With DFT-r2SCAN, we obtain for the (11-1) Ba<sub>3</sub>MoO<sub>6</sub> surface (C2/m) (outermost layer O, subsurface Ba, from the bulk band edges) a CBM depth below vacuum of 1.62 eV.
With DFT-HSE06, we obtain for the (1-10) Gd<sub>2</sub>Mo<sub>4</sub>O<sub>15</sub> surface (P-1) (outermost layer O, subsurface Gd and O, from the bulk band edges) a CBM depth below vacuum of 3.91 eV.
With DFT-HSE06, we obtain for the (110) chalcopyrite CuBSe<sub>2</sub> surface (outermost layer Se, subsurface CuB, from the bulk band edges) a CBM depth below vacuum of 3.00 eV.
Calculations on the (11-1) Mg<sub>2</sub>Cd<sub>2</sub>Te<sub>3</sub>Se surface (C2) (outermost layer Mg, subsurface Te, from the bulk band edges) with DFT-HSE06 yield a CBM depth below vacuum of 3.77 eV.